- Mg4Ir2SnGe (P-6m2), 193Ir Mössbauer spectrum: r2SCAN ⟨δ⟩ relative to Ir metal 0.15 mm/s
- Al2Ir3Mo (P4/mmm, no. 123), iridium-193 Mössbauer spectra: r2SCAN ⟨δ⟩ relative to Ir metal 0.16 mm/s
- Ca2Ga3GeIr4 (P-4m2, no. 115), iridium-193 Mössbauer spectra: r2SCAN ⟨δ⟩ relative to Ir metal 0.46 mm/s
- Ga6Ir5Rh (Cmmm, no. 65), iridium-193 Mössbauer spectra: r2SCAN ⟨δ⟩ relative to Ir metal -1.27 mm/s
- AgIr4S8 (C2/m, no. 12), iridium-193 Mössbauer spectra: r2SCAN ⟨δ⟩ relative to Ir metal -0.36 mm/s
- MgIrZnSi (P-6m2), 193Ir Mössbauer spectrum: r2SCAN ⟨δ⟩ relative to Ir metal 0.69 mm/s
- Ir2Si2U (P4/nmm, no. 129), iridium-193 Mössbauer spectra: r2SCAN ⟨δ⟩ relative to Ir metal 0.68 mm/s
- Ir4LaSe8 (R-3m, no. 166), iridium-193 Mössbauer spectra: r2SCAN ⟨δ⟩ relative to Ir metal -0.69 mm/s
- Ir2RhW (Ama2, no. 40), iridium-193 Mössbauer spectra: r2SCAN ⟨δ⟩ relative to Ir metal 0.60 mm/s
- Ca3Ir2La (C2/m, no. 12), iridium-193 Mössbauer spectra: r2SCAN ⟨δ⟩ relative to Ir metal 2.19 mm/s
- Ir3Mo (Pmmn, no. 59), iridium-193 Mössbauer spectra: r2SCAN ⟨δ⟩ relative to Ir metal 0.50 mm/s
- Ir9Nb2V (P4/mmm, no. 123), iridium-193 Mössbauer spectra: r2SCAN ⟨δ⟩ relative to Ir metal 0.60 mm/s
- Sc3Ir6Si5 (Pmmn), 193Ir Mössbauer spectrum: r2SCAN ⟨δ⟩ relative to Ir metal 0.11 mm/s
- IrPuSn (P-62m, no. 189), iridium-193 Mössbauer spectra: r2SCAN ⟨δ⟩ relative to Ir metal 0.95 mm/s
- IrO6Sr3 (P1, no. 1), iridium-193 Mössbauer spectra: r2SCAN ⟨δ⟩ relative to Ir metal 0.99 mm/s
- Ba2Ir4Sn5 (Cmcm, no. 63), iridium-193 Mössbauer spectra: r2SCAN ⟨δ⟩ relative to Ir metal -0.81 mm/s
- CrIr9W2 (P4/mmm, no. 123), iridium-193 Mössbauer spectra: r2SCAN ⟨δ⟩ relative to Ir metal 0.46 mm/s
- Ir3MgV2 (P4/mmm, no. 123), iridium-193 Mössbauer spectra: r2SCAN ⟨δ⟩ relative to Ir metal 1.09 mm/s
- As4FeIr3La2 (P-4m2, no. 115), iridium-193 Mössbauer spectra: r2SCAN ⟨δ⟩ relative to Ir metal -0.19 mm/s
- Sr2Ir4InSb3 (P-4m2), 193Ir Mössbauer spectrum: r2SCAN ⟨δ⟩ relative to Ir metal -0.57 mm/s
- Ir6ScZr5 (C2/m, no. 12), iridium-193 Mössbauer spectra: r2SCAN ⟨δ⟩ relative to Ir metal 1.35 mm/s
- CaIr5Ti4 (P4/mmm, no. 123), iridium-193 Mössbauer spectra: r2SCAN ⟨δ⟩ relative to Ir metal 1.31 mm/s
- Hf2Ru3Ir3 (Pmmm), 193Ir Mössbauer spectrum: r2SCAN ⟨δ⟩ relative to Ir metal 1.00 mm/s
- HfIr4Si3Y2 (P-4m2, no. 115), iridium-193 Mössbauer spectra: r2SCAN ⟨δ⟩ relative to Ir metal 0.84 mm/s
- GeHfIr (P-62m, no. 189), iridium-193 Mössbauer spectra: r2SCAN ⟨δ⟩ relative to Ir metal 0.93 mm/s
- Ga5Ir4Ru (P4/mmm, no. 123), iridium-193 Mössbauer spectra: r2SCAN ⟨δ⟩ relative to Ir metal -1.23 mm/s
- Cr6Ir5Rh (Immm, no. 71), iridium-193 Mössbauer spectra: r2SCAN ⟨δ⟩ relative to Ir metal 1.17 mm/s
- Ir3La2MgSn4 (P-4m2, no. 115), iridium-193 Mössbauer spectra: r2SCAN ⟨δ⟩ relative to Ir metal -0.08 mm/s
- Co3Ir3Ti2 (Pmmm, no. 47), iridium-193 Mössbauer spectra: r2SCAN ⟨δ⟩ relative to Ir metal 1.25 mm/s
- Ir3Mo4Rh2 (C2/m, no. 12), iridium-193 Mössbauer spectra: r2SCAN ⟨δ⟩ relative to Ir metal 1.08 mm/s
- Ir3Rh7 (C2/m, no. 12), iridium-193 Mössbauer spectra: r2SCAN ⟨δ⟩ relative to Ir metal 0.62 mm/s
- VFe3Ir12 (P4/mmm), 193Ir Mössbauer spectrum: r2SCAN ⟨δ⟩ relative to Ir metal 0.47 mm/s